[DFT (r2SCAN)] AlN (P63mc), ordered alloy with Ga on 1 of 8 Al sites, wurtzite, charge-neutral Al7GaN8 supercell, space group P3m1, uniaxial tension along [0001], other stress components relaxed: separation of the aluminum–nitrogen neighbours most extended by the load at 0% applied tensile strain = 1.907 angstrom, separation of the aluminum–nitrogen neighbours most extended by the load at 1% applied tensile strain = 1.917 angstrom, separation of the aluminum–nitrogen neighbours most extended by the load at 2.5% applied tensile strain = 1.933 angstrom, separation of the aluminum–nitrogen neighbours most extended by the load at 5% applied tensile strain = 1.966 angstrom, separation of the aluminum–nitrogen neighbours most extended by the load at 7.5% applied tensile strain = 2.007 angstrom, separation of the aluminum–nitrogen neighbours most extended by the load at 10% applied tensile strain = 2.059 angstrom